Calculated properties

compound, method, remark, result
gas-phase dissociation Ta(NtBu)(NEtMe)⁻ → Ta(NtBu)⁻ + NEtMe, ωB97M-V//ωB97X-D3(BJ), not checked against measurements, reaction energy for dissociation at 0 K 3.95 eV
gas-phase ion-pair formation e⁻ + MgCpBr → MgCp⁺ + Br⁻ + e⁻, PBE0-D3(BJ)//ωB97X-D3(BJ), not checked against measurements, thermodynamic threshold energy at 0 K 7.56 eV